First-principles data

| Formula | Symmetry | Functional | Remark | Mixing enthalpy with respect to Pmmn SrSnO₂ and Pmmn BaSnO₂ [meV per atom] |
|---|---|---|---|---|
| BaSrSn2O4 | Pmm2 | r2SCAN0 | doubtful: it includes the strain energy of another functional's geometry | 15.64 |